MgCdZn6O8 [Cm] by DFT-LDA (remark: doubtful: it includes the strain energy of another functional's geometry) => mixing energy relative to MgZn3O4 and CdZn3O4 in the Pm structure 2.684 meV/atom